Q: What does RPBE on rescaled r2SCAN geometries give for O trapped at a vacancy of C in hexagonal vanadium aluminium carbide [P6₃/mmc, no. 194] (remark: not checked against measurements)?
A: The log₁₀(N_vac/N_host) for a trapped O fraction of 0.5 at T = 100 °C is -16.2, the log₁₀(N_vac/N_host) for a trapped O fraction of 0.5 at T = 400 °C is -9.2 and the log₁₀(N_vac/N_host) for a trapped O fraction of 0.5 at T = 800 °C is -6.0.

Task: estimate the RPBE//r2SCAN+rVV10 result for the reaction CdBr2* → Cd vacancy + CdBr2(g) at a top Cd atom (originally bonded to 7 F) on (111) surface of CdF₂ (periodic surface cell, 1.50 nm² in area) (remark: not checked against measurements).
Answer: energy required for desorption of the etch product 1.80 eV

Q: What does HSE06 on r2SCAN geometries give for a Ga atom (neighbours O at 1.85, 1.89 and 1.93 Å; H at 1.55 Å; nearest metal Ga at 3.06 Å; 1.55 Å from the defect) at interstitial H (charge -1; as H on metal; nearest metals Ga at 1.6 Å, Ga at 2.9 Å, In at 3.4 Å, In at 3.4 Å and Ga at 3.5 Å) in amorphous In-Ga oxide (In:Ga = 1:5) (remark: such values missed their lab check; a learned potential made the glass; usually not the lowest form at this charge; the sign means little, as η is near 1)?
A: The nuclear quadrupole coupling constant C_Q of ⁷¹Ga is -21.8 MHz and the electric field gradient asymmetry parameter is 0.97.

Task: estimate the PBE0-D3(BJ)/SMD//B3LYP-D4 result for aqueous-phase scission of the germanium–oxygen bond in Ge(OH)₃-OGe(OH)₃ (a molecular model for GeO₂) by H₃PO₄ (no additional explicit waters, 1 M etchant, associative pathway) (remark: this method missed its lab check).
Answer: free energy of the pre-reaction complex with respect to the isolated reactants at 25 °C -16.9 kJ mol⁻¹, ΔG_TS1 referenced to the separate reactants (Ge–O bond making and H transfer, T = 25 °C) 24.7 kJ mol⁻¹, ΔG(separated reactants → intermediate adduct) at 25 °C 21.7 kJ mol⁻¹, Gibbs energy at 25 °C of the second transition state, where the germanium–oxygen bond breaks, referenced to infinitely separated reactants 22.4 kJ mol⁻¹ and free energy of the product complex with respect to the isolated reactants at 25 °C -5.6 kJ mol⁻¹

Task: estimate the r2SCAN+rVV10 result for the band of the antisymmetric C-H stretch of CH3 bonded to N (the higher in wavenumber of 2 such; 3 modes per cell) at the reacting site after the step O-H* + Hf(NMe2)4 → O-Hf(NMe2)3* + HNMe2 on β-Si3N4(0001) with 6.0 OH and 6.0 NH per nm² (1.5 nm² cell) (remark: not checked against measurements; the product may have lower forms).
Answer: IR intensity per cell with the field normal to the surface 1.2 km/mol

Q: What does TASK give for defect complex of an oxygen vacancy and an added chlorine atom near the a-HfO₂/a-SiO₂ heterointerface (in the amorphous HfO₂, 2.7 Å away from interface 1) (remark: one site in one model; shallow levels aren't counted)?
A: The q(EF = E_VBM), a-HfO₂ is 1 e and the most stable charge state when EF lies at the CBM of a-HfO₂ is -3 e.

Task: estimate the DFT-HSE06 result for polar o-phase HfO₂ (Pca21, No. 29) with S at an anion-site fraction of 6.25% (supercell of Hf₃₂O₆₀S₄, σij = 0 for all components).
Answer: mean strain-clamped static permittivity, electronic plus ionic 23.8, static k value along the long a-axis at fixed strain 20.4, static dielectric tensor component ε22 at constant strain 23.8 and εcc(0) at fixed strain, c being the polar axis 27.3

Q: What does r2SCAN molecular dynamics give for the recoil ejection of SiCl from the surface of dimerized Si₀.₅Ge₀.₅(100) (2×1) precovered with one H per dimer atom and loaded with an additional 0.8 HCl per nm² (SiCl launched outward along the surface normal as a whole with 8.763 eV, one trajectory, 1 Si-Si and 2 Si-Ge bonds to the substrate, Si 1.93 Å under the highest atom, 1.22 nm² surface cell, 0 K)?
A: The potential energy change ΔV at 118.64 fs along the trajectory is 6.25 eV, the potential energy change ΔV at 147.24 fs along the trajectory is 6.91 eV and the potential energy change ΔV at 182.44 fs along the trajectory is 6.66 eV.

Task: estimate the r2SCAN with a full core hole result for an O atom (of a hydroxyl; neighbours Ga at 1.90 Å (which has 5 O), Ga at 2.10 Å (6 O); H at 0.973 Å; 0.97 Å from the defect) at interstitial H (charge +1; as a hydroxyl; nearest metals Ga at 2.3 Å, Ga at 2.6 Å, Ga at 2.7 Å, Ga at 2.7 Å and Ga at 2.9 Å) in non-crystalline Ga₂O₃ (remark: such values missed their lab check; a learned potential made the glass).
Answer: O K-edge XANES onset shift (same atom, with defect minus without) 1.90 eV and O K-edge XAS spectral centroid relative to that of the same atom in the absence of the defect 0.54 eV

Task: estimate the DFT-r2SCAN result for interstitial O in amorphous InGaZnO4 of low density (5.24 g/cm³) (at a site where it rests at charge 0 as a peroxide ion, with O bonded to Ga at 1.99 Å, In at 2.21 Å, and O bonded to Zn at 2.07 Å, In at 2.25 Å, Zn at 2.29 Å) (remark: a learned potential made the glass; not checked against measurements, and a related check on crystals missed; a single hole may be bound too weakly; one site in one model; includes a lasting rearrangement of the glass; a lower form of another sort isn't counted; the holes would rather be in the valence band).
Answer: effective U of the defect -1.17 eV

Q: What does DFT-HSE06 give for Gd on Mg's site in Mg3CdTe4 [P-43m] (an ordered alloy) (remark: the carriers may be the host's own; spin-orbit coupling matters here, and is left out; the host's gap may be too narrow; this method missed its lab check; 4f levels left out)?
A: The (+1/-1) level relative to the valence band maximum is 2.54 eV and the (+1/-1) level's depth below the conduction band minimum is 0.21 eV.

Q: What does r2SCAN molecular dynamics give for one impact of a neutral 25 eV Kr atom on uncovered W(110) substrate (perpendicular impact on a slab at 0 K, lateral offsets of 0.87 Å from an uppermost W and 0.84 Å from W lying 2.1 Å below the top, depth positive below the highest host atom) (remark: one trajectory, not a mean)?
A: The slab KE at t = 53.3 fs is 10.52 eV, the slab KE at t = 70.4 fs is 8.01 eV, the slab KE at t = 101.2 fs is 7.12 eV, the slab KE at t = 115.5 fs is 5.78 eV, the slab KE at t = 129.7 fs is 5.85 eV and the slab KE at t = 158.1 fs is 4.12 eV.

Task: estimate the RPBE on r2SCAN+rVV10 geometries result for a shorted capacitor of wurtzite AlN (0001) between Pt(111) electrodes (8 cation planes thick, fcc Pt strained to fit the film, abrupt single-domain model, with 2/3 N added for each outermost cation at its top interface, polarized away from the top interface) (remark: not checked against measurements; an electrode reconstructed; an electrode reconstructed in the reference capacitor).
Answer: change in electron barrier height at the top interface relative to the stoichiometric interface 0.33 eV

Task: estimate the DFT-HSE06 result for the S_{O}-Ti_{Hf} associate in monoclinic hafnium(IV) oxide (spin-1 defect with charge -2, at the oxygen site surrounded by 3 hafnium atoms at an average of 2.08 Å, symmetry close to C1).
Answer: spin population summed over all Hf atoms 0.14 electrons, spin population summed over all O atoms 0.26 electrons, spin population summed over all S atoms 0.03 electrons and spin population summed over all Ti atoms 1.57 electrons

Q: What does DFT-r2SCAN give for the (0001) surface of Si [P63/mmc] (hexagonal-diamond structure, 19.0 Å slab, cut between atomic planes 2.37 Å apart, reconstructed in a cell of 3.83 × 6.63 Å, for the outermost Si atom) (remark: may depend on the slab's thickness)?
A: The Bader effective charge Q is 0.26 e and the nearest-neighbour Si-Si distance is 2.277 Å.

Q: What does DFT-r2SCAN give for dissolved Ca in cubic Mo₃Al [Pm3̄n, no. 223] (chemical potentials bounded by the elemental phases or spontaneous vacancy formation, competing compounds not considered) (remark: this method missed its lab check; this route is in doubt)?
A: The activation energy for Mo-vacancy-mediated diffusion at equilibrium under Mo-rich conditions, referenced to the most stable site is 6.07 eV and the equilibrium activation energy for diffusion by the Mo vacancy mechanism, relative to its most stable site (Al-rich limit) is 5.72 eV.

Q: What does binary-encounter-Bethe (BEB) theory on G0W0 levels//ωB97X-D3(BJ) give for gaseous SbBr2 (name: antimony dibromide) (remark: not checked against measurements)?
A: The electron ionization (EI) cross-section peak energy is 56 eV.

Q: What does r2SCAN with a full core hole give for an O atom (neighbours Ga at 1.92 Å (which has 4 O), In at 2.05 Å (5 O), In at 2.14 Å (6 O)) in amorphous In-Ga-O with In:Ga = 1:2 (melt-quench model no. 2, without defects, 1 eV smearing, energy calibration from the experimental ZnO peak position) (remark: such values missed their lab check; a learned potential made the glass)?
A: The leading-edge position of the O K-edge XAS at σ_abs = 0.25 Mb is 531.37 eV, the center of gravity of the O K-edge absorption from 528 to 548 eV is 538.64 eV, the O K-edge NEXAFS peak position (1st of 3) is 534.1 eV, the O K-edge photoabsorption peak location (no. 2 of 3) is 539.3 eV and the O K-edge XAS peak energy E_peak (3rd of 3) is 544.6 eV.

Task: estimate the PBEsol ΔSCF on r2SCAN+rVV10 geometries result for a Cl atom (in C2H5Cl3W; bonded to W; accepting an H bond from O; one of 3 alike) of the adsorbed product of the step O-WCl4* + BEt3 → O-WEtCl3* + BEt2Cl (earlier: WCl5 binds at O-H and loses Cl as HCl) on α-cristobalite SiO₂(101) surface with 4.9 single silanol groups per nm² (at a coverage of 0.61/nm²) (remark: its lab check passed, but had no case like this; the product may have lower forms).
Answer: Cl 2p3/2 BE (vs. E_vac of the adsorbate-free surface, one-point calibration to experiment) 204.79 eV

Task: estimate the DFT-HSE06 result for the W_{Hf}-Y_{Hf} associate in ordered Hf₀.₅Zr₀.₅O₂ [Pc, no. 7] (polar orthorhombic phase, Hf and Zr in alternate (001) planes, charge -1, spin 1, about C1 symmetry, nucleus: Zr with 7 O at 2.04 to 2.31 Å, 3.43 Å from the atom with the most spin) (remark: hardly checked against measurements for such a metal; the isotropic part lacks core polarization).
Answer: b(⁹¹Zr) (axial hf coupling, A∥ = a + 2b) -0.45 MHz

Q: What does r2SCAN+rVV10 on rescaled r2SCAN geometries give for the Clᵢ defect in tetragonal titanium monoaluminide [P4/mmm, no. 123] (lowest-energy configuration, first shell of Cl: 1 Al + 4 Ti, host Al no longer on lattice sites, Cl chemical potential from Cl₂ gas) (remark: not checked against measurements; run without spin, though r2SCAN would give the crystal moments)?
A: The solution energy E_sol excluding zero-point energy is 1.91 eV and the E_sol incl. r2SCAN ZPE is 1.96 eV.

Task: estimate the ωB97M-V//ωB97X-D3(BJ) result for gaseous Co(CH3CH(CH3)O)(CO)3.
Answer: ground-state spin degeneracy 2S+1 3

Task: estimate the PBEsol on r2SCAN+rVV10 geometries result for a short-circuited Pt(111)/Hf₀.₅Zr₀.₅O₂(111)/Pt(111) capacitor with the film in the ferroelectric Pca2_1 phase (6 cation planes thick, ordered alloy, fcc Pt strained to fit the film, abrupt single-domain model, polarization counted from cubic fluorite, with Nb in place of all the outermost cations and 1/2 O added for each outermost cation at its top interface, at the top electrode) (remark: the same calculation in r2SCAN+rVV10 missed its lab check; an electrode reconstructed; rough, as the potential in the film isn't linear; includes any change in the interface's bonding).
Answer: electron barrier with polarization pointing away from the electrode minus that with it pointing toward the electrode 0.04 eV

Task: estimate the ωB97M-V/C-PCM//B3LYP-D4 result for Si-O scission by HF(aq) + H₃O⁺(aq) in Si(OH)₃-OGa(OH)₂(H₂O) (Ga silicate cluster) (associative mechanism, not the lowest pathway located, 3 additional explicit waters, preformed etchant complex at 1 mol/L) (remark: this method missed its lab check; the metal has fewer neighbors than in many solids, so may react far more easily than its film; the metal may hold too few waters; forms with a further bridge, which can be much lower, were left out).
Answer: Gibbs free energy of activation ΔG‡ at 25 °C for the greatest climb from the reactants or any previously reached minimum 59.4 kJ mol⁻¹

Q: What does PBEsol on r2SCAN geometries give for iridium diffusion by exchange with a vacancy in hexagonal molybdenum monophosphide [P6̄m2, no. 187] (occupying the Mo lattice site, associated with a missing Mo atom) (remark: the same calculation in r2SCAN missed its lab check; a structure wasn't relaxed in its final electronic state; a saddle isn't fully relaxed; an upper bound)?
A: The activation energy of diffusion at a fixed vacancy concentration is 3.76 eV.

Q: What does harmonic transition-state theory on optB88-vdW//rev-vdW-DF2 give for the reaction Ru(chd)(CO)₃* → Ru(cyclo[CH₂CHCHCHCHCH])(CO)₃* + H* on Ru(101̄5) precovered with 5.9 NH per nm² (1.69 nm² cell, chd: 1,3-cyclohexadiene) (remark: the same calculation in rev-vdW-DF2 missed its lab check on clean surfaces' barriers; the layer rearranges into a higher form than its reference, and a lower one may exist; an adsorbed state may be short-lived; the search may have missed a lower arrangement of the layer; DFT didn't follow the whole path; may be too fast, as any rise to the separated fragments isn't counted)?
A: The log10 of the forward rate constant in s⁻¹ at 200 °C is 0.4, the log10 of the forward rate constant in s⁻¹ at 300 °C is 2.6 and the log10 of the forward rate constant in s⁻¹ at 400 °C is 4.2.

Task: estimate the LDA on PBEsol geometries result for randomly placed Ga atoms on Cu sites in cubic copper [Fm3̄m, no. 225] (N_defects/N_sites = 2.9/100).
Answer: g(EF), electronic density of states per atom at the Fermi level 0.29 states/(eV atom)

Q: What does DFT-r2SCAN give for an O vacancy near the interface of a Hf₀.₅Zr₀.₅O₂ and SiO₂ bilayer on Si(001), Hf₀.₅Zr₀.₅O₂ outermost (1.1 Å into the amorphous Hf0.5Zr0.5O2 from interface 2, the first interface of SiO2 with Hf0.5Zr0.5O2, at a site bonded to 1 Hf + 2 Zr, Fermi level at the VBM of Si, against O2 molecules) (remark: one site in one model; not checked against measurements)?
A: The formation energy of the +1 charge state is 6.11 eV and the formation energy of the 0 charge state is 6.79 eV.

Task: estimate the G0W0@ωB97X-D3(BJ)//ωB97X-D3(BJ) result for gaseous Y(NEtMe)2(OH) (name: bis(ethylmethylamido)(hydroxo)yttrium) (remark: not checked against measurements).
Answer: electron binding energy of occupied level 7, numbered downward from the highest with degenerate levels taken together 12.3 eV, electron binding energy of occupied level 8, numbered downward from the highest with degenerate levels taken together 13.2 eV, electron binding energy of occupied level 9, numbered downward from the highest with degenerate levels taken together 14.1 eV, electron binding energy of occupied level 10, numbered downward from the highest with degenerate levels taken together 14.5 eV, electron binding energy of occupied level 11, numbered downward from the highest with degenerate levels taken together 14.8 eV and electron binding energy of occupied level 12, numbered downward from the highest with degenerate levels taken together 15.2 eV

Task: estimate the r2SCAN+rVV10 result for the SrMoO₃(001)/PbTiO₃(001)/SrRuO₃(001) stack, listed top to bottom, with both electrodes SrO-terminated and tetragonal P4mm PbTiO₃, short-circuited (17 cation planes thick, ending in TiO2, cubic perovskite SrRuO3 and cubic perovskite SrMoO3 strained to fit the film, abrupt single-domain model, polarized away from the top interface, reached by spontaneous reversal from the opposite polarity, at the interface that the polarization points toward) (remark: not checked against measurements; the film reconstructed here).
Answer: areal number density of film Ti to electrode O contacts 6.6 per nm², shortest Ti(film)–O(electrode) distance 1.80 Å, average contact length d_avg from titanium in the film to oxygen in the electrode 1.80 Å, areal number density of film O to electrode Sr contacts 26.6 per nm², shortest O(film)–Sr(electrode) distance 2.98 Å and average contact length d_avg from oxygen in the film to strontium in the electrode 2.98 Å

Q: What does rev-vdW-DF2 give for the elementary reaction SiCl₂CH₃* → CH₃* + SiCl₂* on the Sc–Si termination of ScSi(010) (indices for a cell with c < a < b) (remark: not checked against measurements)?
A: The energy of reaction with all species adsorbed separately is 0.15 eV.

Q: What does LAK with a full core hole on r2SCAN geometries give for an O atom (neighbours Ga at 1.94 Å (which has 5 O), Ga at 1.95 Å (5 O), Ga at 2.15 Å (5 O), In at 2.18 Å (5 O); 2.49 Å from the defect) at an O vacancy (charge 0; the missing O was bonded to 1 In and 2 Ga; nearest metals Ga at 1.5 Å, Ga at 1.5 Å, In at 2.3 Å, Ga at 2.7 Å and Ga at 3.5 Å) in amorphous In-Ga-Zn oxide (In:Ga:Zn = 2:3:1) (1 eV broadening, energy scale calibrated to ZnO's measured peak) (remark: not checked against measurements; a learned potential made the glass)?
A: The O K-edge absorption intensity at the top of peak 1 of 2 (as a cross section) is 1.22 Mb and the O K-edge XAS intensity at the top of peak 2 of 2 (as a cross section) is 0.84 Mb.